Computed values

* lead cadmium tin sulfide (Pb2CdSnS4) in P4/mmm, tetragonal: r2SCAN energy relative to the ordered P4mm structure 14.60 meV/atom
* ZrNbCu2Sn4 in Cm: BEEF-vdW (remark: doubtful: it includes the strain energy of another functional's geometry) energy relative to the ordered P4mm structure -2.065 meV/atom
* TaNbWMo intermetallic in Imm2, orthorhombic: LDA (remark: doubtful: it includes the strain energy of another functional's geometry) energy relative to the ordered P4mm structure 1.030 meV/atom
* rhenium aluminum gallium silicide (Re2AlGaSi2) in Pmma, orthorhombic: HSEsol (remark: doubtful: it includes the strain energy of another functional's geometry) energy relative to the ordered P4mm structure 5.774 meV/atom
* LuScNb2Si2 in Ima2: HSE03 (remark: doubtful: it includes the strain energy of another functional's geometry) energy relative to the ordered P4mm structure -2.541 meV/atom